Relaxed structures from a DFT study of Mg on In's site at the In core of the 30° Shockley partial in InP (F-43m)

They can include metastable forms and reference structures, such as a clean host or a free molecule. Learned potentials proposed many of the starting structures, and made any amorphous part.

The defect in the dipole's cell (In287MgP288, charge -1), relaxed in r2SCAN:
576
Lattice="22.3452 -20.4671 0.9988 21.172 20.4671 -0.9253 0 0 16.707" pbc="T T T"
P 13.006 9.792 -0.405
In 27.549 7.216 -0.257
P 27.513 9.774 -0.257
In 15.433 10.633 -0.274
In 29.909 10.641 -0.341
P 17.894 6.389 -0.227
P 25.142 6.372 -0.197
In 20.314 7.227 -0.192
P 20.285 9.783 -0.206
In 22.698 10.628 -0.203
P 15.466 13.194 -0.248
P 22.7 13.185 -0.162
In 17.889 14.044 -0.171
In 25.106 14.036 -0.198
In 25.217 3.816 -0.136
P 17.966 16.601 -0.076
P 25.131 16.591 -0.113
In 20.388 17.473 -0.055
In 15.861 0.44 0.034
In 22.939 0.41 0.023
P 13.523 -0.481 0.14
In 27.994 -2.981 0.235
In 13.552 -3.038 0.294
P 30.526 -7.229 0.392
P 32.974 -3.742 0.368
In 11.18 -6.57 0.485
In 32.941 -6.322 0.484
P 11.228 -4.053 0.495
P 8.738 -7.284 0.62
In 6.348 -3.005 0.739
In 35.413 -2.927 0.85
P 6.395 -0.442 0.874
In 4.061 0.474 0.995
P 42.965 -0.439 1.102
In 40.57 0.43 1.169
P 4.407 3.005 1.247
P 35.62 -0.396 1.283
In 6.857 3.84 1.307
P 6.919 6.393 1.421
In 35.927 3.887 1.519
P 9.977 -0.638 1.632
P 35.97 6.438 1.559
In 9.354 7.21 1.617
P 11.892 2.922 1.718
P 33.521 3.126 1.689
In 31.147 7.285 1.702
P 31.13 9.832 1.731
In 11.791 10.675 1.664
In 14.302 3.827 1.844
P 14.244 6.384 1.764
P 28.762 6.385 1.826
P 16.654 9.788 1.824
In 26.312 10.625 1.838
In 28.826 3.824 1.887
P 21.524 6.376 1.903
In 16.668 7.23 1.851
In 23.936 7.222 1.892
P 23.904 9.779 1.883
In 19.074 10.634 1.881
P 19.092 13.192 1.921
P 26.306 13.182 1.876
In 21.506 14.046 1.936
P 31.264 -0.454 1.977
P 19.182 2.976 1.953
P 26.426 2.968 1.956
In 21.596 3.82 1.968
P 21.567 16.603 2.03
In 23.978 17.471 2.001
P 24.174 -0.443 2.108
In 12.246 0.411 2.143
In 19.347 0.424 2.133
In 26.574 0.412 2.069
P 16.946 -0.429 2.184
P 19.534 -17.481 2.299
In 21.939 -16.602 2.25
P 22.012 -14.052 2.329
In 19.622 -9.811 2.342
In 22.016 -6.401 2.305
P 21.924 -3.837 2.267
In 17.107 -2.986 2.298
In 24.338 -2.999 2.265
In 33.508 0.659 2.333
In 17.203 -13.189 2.394
In 24.427 -13.171 2.352
P 17.2 -10.636 2.431
P 24.439 -10.64 2.351
In 26.836 -9.823 2.426
P 26.851 -7.255 2.377
P 19.593 -7.245 2.358
In 14.759 -6.409 2.447
P 14.71 -3.85 2.409
P 29.231 -3.842 2.356
In 31.648 -2.954 2.393
In 29.263 -6.403 2.459
In 9.965 -3.103 2.478
P 31.727 -10.683 2.561
In 12.377 -9.821 2.566
P 12.359 -7.27 2.609
P 34.162 -7.217 2.6
In 7.534 -6.437 2.717
In 36.595 -6.397 2.828
P 7.56 -3.885 2.777
In 7.827 0.432 2.803
P 36.659 -3.838 2.921
In 39.105 -3.005 3.019
P 2.977 -0.438 3.102
P 39.372 -0.458 3.239
In 0.587 0.441 3.163
In 36.981 0.377 3.352
P 8.136 2.931 3.378
P 37.101 2.96 3.571
In 10.592 3.728 3.745
P 10.584 6.311 3.728
In 34.776 7.268 3.664
In 32.379 3.985 3.805
P 32.344 6.514 3.795
In 12.999 7.216 3.834
P 13.006 9.789 3.772
In 29.926 10.656 3.831
In 27.556 7.234 3.916
P 27.524 9.791 3.918
In 15.43 10.639 3.902
P 15.455 13.202 3.93
P 15.526 2.97 3.97
P 30.035 2.966 3.963
In 17.953 3.817 4.027
In 25.217 3.82 4.036
P 17.887 6.375 3.952
P 25.151 6.378 3.978
In 20.307 7.222 3.986
P 20.286 9.781 3.97
In 22.701 10.633 3.974
P 22.715 13.193 4.013
In 17.88 14.044 4.011
In 25.125 14.051 3.978
In 30.12 0.384 4.105
P 22.814 2.969 4.063
P 17.945 16.601 4.114
P 25.192 16.613 4.061
In 20.365 17.468 4.127
P 27.73 -0.455 4.196
P 20.579 -0.437 4.209
In 15.662 0.424 4.235
In 22.975 0.415 4.187
P 23.132 -17.472 4.336
In 25.553 -16.609 4.345
In 20.721 -2.991 4.346
In 18.321 -16.622 4.395
P 25.631 -14.061 4.437
In 20.805 -13.199 4.421
In 23.251 -9.818 4.431
P 23.203 -7.25 4.428
In 18.388 -6.403 4.441
P 25.561 -3.853 4.375
P 18.318 -3.844 4.381
In 27.977 -3 4.417
P 13.222 -0.437 4.369
P 18.393 -14.061 4.472
In 28.049 -13.205 4.503
P 20.818 -10.642 4.455
P 28.099 -10.645 4.52
In 16.003 -9.801 4.526
P 15.978 -7.248 4.52
In 25.62 -6.415 4.452
P 32.99 -3.729 4.543
In 13.479 -2.989 4.475
P 13.6 -10.655 4.624
In 30.518 -9.797 4.632
P 30.532 -7.223 4.567
In 11.117 -6.362 4.671
In 32.948 -6.313 4.659
P 11.059 -3.769 4.688
P 8.733 -7.257 4.796
In 6.435 -2.999 4.907
In 35.455 -2.968 5.021
P 6.742 -0.44 4.997
In 4.296 0.428 5.138
In 33.594 0.653 5.131
P 42.884 -0.441 5.293
In 40.495 0.433 5.373
P 4.449 2.979 5.415
P 35.842 -0.47 5.485
In 6.884 3.819 5.465
P 6.935 6.379 5.585
In 35.955 3.897 5.677
P 35.98 6.445 5.741
In 9.364 7.208 5.787
In 11.795 10.676 5.841
P 11.841 2.887 5.926
P 33.566 3.105 5.862
P 14.23 6.361 5.945
In 31.14 7.296 5.901
P 31.126 9.84 5.913
In 14.273 3.796 6.033
In 28.813 3.828 6.029
P 28.756 6.389 5.999
In 16.656 7.218 6.026
P 16.65 9.779 5.997
In 26.31 10.619 6.015
P 19.189 2.976 6.128
P 26.416 2.967 6.13
In 21.602 3.819 6.143
P 21.526 6.375 6.079
In 23.938 7.219 6.066
P 23.902 9.776 6.059
In 19.071 10.628 6.055
P 19.095 13.186 6.092
P 26.299 13.174 6.058
In 21.509 14.045 6.107
P 31.469 -0.383 6.18
P 21.574 16.603 6.194
In 23.984 17.479 6.159
P 16.967 -0.438 6.282
P 24.146 -0.45 6.301
In 19.363 0.424 6.269
In 26.536 0.411 6.27
In 21.926 -16.608 6.429
P 21.923 -3.843 6.449
In 24.336 -3.003 6.449
P 19.515 -17.477 6.476
P 22.002 -14.053 6.511
In 24.419 -13.195 6.518
In 19.621 -9.796 6.548
P 19.582 -7.238 6.542
In 21.999 -6.403 6.512
P 14.71 -3.858 6.535
P 29.257 -3.818 6.529
In 17.105 -2.993 6.454
In 17.213 -13.187 6.573
P 17.206 -10.633 6.611
P 24.444 -10.64 6.551
In 26.866 -9.802 6.595
P 26.863 -7.239 6.56
In 14.762 -6.415 6.604
In 29.285 -6.383 6.635
In 31.677 -2.909 6.568
In 12.104 0.403 6.564
P 31.733 -10.685 6.738
In 12.375 -9.827 6.703
P 12.361 -7.277 6.699
P 34.161 -7.217 6.777
In 7.528 -6.452 6.905
In 9.928 -3.103 6.917
In 36.593 -6.4 7.018
P 7.529 -3.905 6.998
P 36.647 -3.843 7.128
In 39.085 -2.99 7.208
P 3.007 -0.428 7.19
In 7.683 0.448 7.231
In 0.611 0.441 7.279
P 39.313 -0.439 7.463
In 36.92 0.456 7.606
P 8.093 2.965 7.581
P 9.934 -0.63 7.742
P 37.102 3.01 7.762
In 34.764 7.281 7.841
In 10.561 3.746 7.942
P 10.577 6.324 7.908
P 13.009 9.791 7.949
In 32.366 3.902 7.953
P 32.354 6.457 7.961
In 12.996 7.219 8.011
In 29.907 10.641 8.012
P 15.555 2.976 8.143
P 29.999 2.999 8.128
P 17.894 6.39 8.127
In 27.549 7.216 8.097
P 20.284 9.783 8.147
P 27.512 9.773 8.096
In 15.435 10.633 8.079
P 15.467 13.194 8.106
In 30.176 0.45 8.21
P 22.81 2.964 8.244
In 17.967 3.837 8.198
In 25.217 3.814 8.217
P 25.141 6.371 8.157
In 20.313 7.227 8.162
In 22.698 10.628 8.151
P 22.699 13.185 8.192
In 17.89 14.045 8.183
In 25.106 14.035 8.156
P 25.131 16.59 8.241
P 27.783 -0.438 8.343
P 17.966 16.602 8.277
In 20.389 17.473 8.299
P 20.533 -0.436 8.393
In 15.86 0.441 8.388
In 22.939 0.408 8.376
P 23.14 -17.472 8.503
In 25.563 -16.611 8.501
In 20.704 -2.991 8.524
P 13.522 -0.48 8.494
In 18.333 -16.613 8.583
P 25.633 -14.057 8.601
In 20.806 -13.201 8.612
P 20.819 -10.643 8.641
In 23.236 -9.801 8.638
P 23.213 -7.241 8.613
In 18.37 -6.395 8.629
In 25.632 -6.402 8.638
P 18.294 -3.835 8.56
P 25.574 -3.842 8.553
In 13.551 -3.037 8.648
In 27.993 -2.985 8.588
P 18.396 -14.055 8.654
In 28.06 -13.22 8.669
P 28.093 -10.656 8.693
In 15.991 -9.796 8.705
P 15.957 -7.238 8.701
P 30.528 -7.228 8.746
P 32.975 -3.741 8.722
P 13.576 -10.628 8.8
In 30.516 -9.802 8.806
In 11.179 -6.57 8.838
In 32.945 -6.321 8.838
P 11.227 -4.053 8.848
P 8.737 -7.284 8.974
In 6.348 -3.006 9.093
In 35.414 -2.926 9.204
P 6.396 -0.444 9.227
In 4.062 0.47 9.348
P 42.965 -0.438 9.456
In 40.57 0.43 9.523
P 35.621 -0.394 9.635
P 4.41 3.001 9.6
In 6.86 3.836 9.66
P 6.924 6.39 9.776
In 35.928 3.888 9.873
P 35.972 6.439 9.912
P 9.977 -0.638 9.986
P 33.522 3.127 10.043
In 9.359 7.208 9.971
In 11.796 10.675 10.018
P 11.893 2.922 10.073
P 14.244 6.384 10.118
In 31.146 7.285 10.056
P 31.129 9.832 10.083
In 14.302 3.827 10.198
In 28.825 3.823 10.241
P 28.762 6.384 10.18
In 16.668 7.23 10.206
In 23.936 7.221 10.246
P 16.654 9.788 10.179
P 23.903 9.778 10.236
In 19.074 10.634 10.235
In 26.312 10.625 10.192
P 26.306 13.182 10.229
P 31.264 -0.454 10.331
P 19.182 2.976 10.306
P 26.426 2.967 10.309
In 21.596 3.82 10.321
P 21.523 6.376 10.257
P 19.092 13.192 10.274
In 21.507 14.046 10.29
In 26.573 0.41 10.424
P 21.567 16.603 10.384
In 23.978 17.471 10.355
P 16.945 -0.429 10.538
P 24.173 -0.446 10.462
In 12.246 0.41 10.497
In 19.346 0.425 10.486
In 21.94 -16.611 10.607
P 21.927 -3.841 10.617
In 24.341 -3 10.626
P 19.533 -17.479 10.654
P 22.008 -14.056 10.693
In 24.426 -13.205 10.7
P 24.443 -10.649 10.726
In 19.62 -9.797 10.74
P 26.853 -7.25 10.742
P 19.585 -7.239 10.713
In 22.001 -6.401 10.703
P 29.23 -3.841 10.711
In 17.105 -2.984 10.654
In 31.648 -2.953 10.747
In 33.509 0.66 10.686
In 17.206 -13.19 10.755
P 17.205 -10.636 10.781
In 26.863 -9.812 10.775
In 14.757 -6.407 10.803
In 29.273 -6.4 10.816
P 14.709 -3.848 10.762
In 9.964 -3.103 10.832
P 31.732 -10.684 10.915
In 12.375 -9.821 10.919
P 12.358 -7.27 10.963
P 34.163 -7.217 10.954
In 7.534 -6.437 11.071
P 7.56 -3.885 11.131
In 36.596 -6.397 11.182
In 7.827 0.432 11.158
P 36.659 -3.838 11.274
In 39.105 -3.005 11.372
P 2.977 -0.438 11.457
In 0.588 0.441 11.518
P 39.373 -0.457 11.593
In 36.981 0.377 11.705
P 8.135 2.93 11.733
P 37.101 2.961 11.926
In 34.776 7.268 12.019
In 10.591 3.728 12.099
P 10.584 6.311 12.083
P 32.344 6.514 12.148
P 13.006 9.789 12.127
In 32.379 3.985 12.159
In 12.999 7.216 12.188
In 29.926 10.656 12.184
P 15.526 2.97 12.324
P 30.035 2.966 12.316
P 17.887 6.375 12.306
P 25.151 6.378 12.331
In 20.307 7.222 12.34
In 27.556 7.234 12.269
P 20.287 9.781 12.324
P 27.524 9.791 12.271
In 15.43 10.639 12.257
In 22.701 10.633 12.328
P 15.455 13.202 12.284
In 25.125 14.051 12.332
P 22.814 2.969 12.416
In 17.953 3.817 12.38
In 25.217 3.82 12.39
P 22.715 13.193 12.367
In 17.88 14.044 12.365
P 25.192 16.613 12.415
In 22.975 0.415 12.542
In 30.12 0.385 12.459
P 17.945 16.601 12.467
In 20.365 17.468 12.481
P 27.73 -0.454 12.55
P 20.58 -0.437 12.559
In 15.662 0.424 12.59
P 23.132 -17.472 12.694
In 25.553 -16.609 12.695
P 25.561 -3.852 12.734
P 18.319 -3.844 12.734
In 20.722 -2.991 12.702
P 13.222 -0.436 12.723
In 18.321 -16.622 12.753
P 18.393 -14.061 12.83
P 25.631 -14.061 12.789
In 20.805 -13.198 12.795
P 20.818 -10.642 12.825
In 23.251 -9.816 12.84
P 23.203 -7.25 12.798
In 18.388 -6.402 12.813
In 25.62 -6.413 12.826
In 13.479 -2.989 12.83
In 27.978 -3 12.775
In 28.049 -13.204 12.855
P 28.098 -10.645 12.871
In 16.003 -9.801 12.881
P 15.978 -7.247 12.872
P 30.531 -7.222 12.924
P 32.989 -3.729 12.896
P 13.6 -10.655 12.974
In 30.517 -9.796 12.982
In 11.117 -6.362 13.025
In 32.948 -6.313 13.013
P 11.059 -3.769 13.042
P 8.733 -7.257 13.15
In 6.435 -2.997 13.261
In 35.455 -2.969 13.374
P 6.74 -0.439 13.351
In 4.295 0.432 13.492
In 33.594 0.653 13.485
P 42.885 -0.442 13.647
In 40.495 0.433 13.727
P 35.841 -0.471 13.837
P 4.445 2.983 13.77
In 6.881 3.823 13.818
P 6.93 6.383 13.94
In 35.954 3.896 14.032
P 35.979 6.444 14.094
In 9.358 7.21 14.14
P 33.565 3.104 14.215
In 11.79 10.676 14.194
P 11.841 2.888 14.28
P 14.229 6.361 14.3
In 31.14 7.296 14.254
P 31.127 9.84 14.265
In 14.273 3.796 14.387
In 28.814 3.829 14.382
P 21.526 6.375 14.432
P 28.756 6.39 14.352
In 16.656 7.218 14.38
In 23.938 7.219 14.419
P 16.649 9.779 14.351
P 23.902 9.776 14.412
In 19.07 10.627 14.409
In 26.311 10.62 14.369
P 19.095 13.186 14.446
P 26.299 13.174 14.412
P 31.47 -0.383 14.534
P 19.189 2.975 14.481
P 26.417 2.969 14.483
In 21.602 3.819 14.497
In 21.509 14.045 14.461
P 21.575 16.603 14.548
In 23.984 17.48 14.512
P 16.968 -0.439 14.635
In 19.364 0.423 14.622
In 26.537 0.413 14.625
P 24.147 -0.447 14.654
P 19.516 -17.478 14.831
In 21.925 -16.599 14.787
P 21.922 -3.839 14.799
In 17.107 -2.993 14.81
In 24.335 -3.001 14.81
P 22.006 -14.05 14.876
In 17.211 -13.184 14.934
In 24.42 -13.162 14.867
P 24.433 -10.634 14.928
In 19.626 -9.809 14.945
In 26.833 -9.814 14.942
P 19.591 -7.243 14.897
P 26.86 -7.243 14.923
In 22.014 -6.401 14.909
P 14.712 -3.859 14.889
P 29.258 -3.819 14.884
In 31.677 -2.909 14.922
In 12.104 0.403 14.918
P 17.202 -10.632 14.961
In 14.764 -6.416 14.961
In 29.275 -6.385 14.992
P 31.728 -10.684 15.091
In 12.377 -9.827 15.056
P 12.362 -7.277 15.052
P 34.16 -7.217 15.131
In 7.528 -6.452 15.259
In 9.928 -3.102 15.271
In 36.592 -6.4 15.372
P 7.529 -3.904 15.352
P 36.646 -3.843 15.482
P 3.007 -0.426 15.544
In 39.085 -2.991 15.562
In 0.611 0.444 15.633
In 7.683 0.45 15.585
P 39.312 -0.44 15.816
P 8.09 2.968 15.935
In 36.919 0.453 15.96
P 9.933 -0.629 16.096
P 37.099 3.006 16.116
In 34.764 7.281 16.194
In 10.559 3.748 16.296
In 32.366 3.903 16.306
P 10.574 6.326 16.261
P 32.353 6.458 16.314
In 12.993 7.219 16.365
P 15.555 2.975 16.496
P 29.999 3.002 16.481
In 30.178 0.453 16.563
P 22.81 2.966 16.597
In 17.968 3.836 16.551
P 20.533 -0.434 16.747
P 27.786 -0.433 16.696
P 23.14 -17.472 16.857
In 18.33 -16.616 16.937
In 25.559 -16.598 16.855
P 18.297 -3.838 16.913
P 25.581 -3.838 16.906
In 20.707 -2.99 16.878
P 18.393 -14.064 17.008
P 25.624 -14.05 16.955
In 20.792 -13.165 16.965
In 28.048 -13.211 17.022
P 20.851 -10.636 16.996
P 28.083 -10.65 17.045
Mg 23.238 -9.805 16.994
P 23.213 -7.278 16.964
In 18.378 -6.401 16.982
In 25.591 -6.403 16.99
In 15.992 -9.799 17.058
P 15.96 -7.239 17.054
P 13.575 -10.628 17.153
In 30.502 -9.804 17.158
